First-principles data

At the rev-vdW-DF2 level, the reaction Al(dmap)(CH3)2* → Al(CH3)2* + dmap* on Al/Ni-terminated NiAl(110) (dmap: 1-dimethylamino-2-propoxide) (remark: this method puts whole depositions too far uphill) shows a reaction energy for separately adsorbed reactants and products of 0.39 eV.
At the optB88-vdW//r2SCAN+rVV10 level, the reaction [C4H9S]* + AlCl3 → Cl* + [C4H9S]AlCl2* at a full inhibitor layer of butanethiol (bound by BuSH → C4H9S* + ½ H2; 5.7 per nm²), less one molecule per cell, on bare ruthenium(0001) (simulation cell cross-section 1.57 nm²) (remark: not checked against measurements) shows a ΔE_rxn (separated reactants → adsorbed products) of -1.49 eV.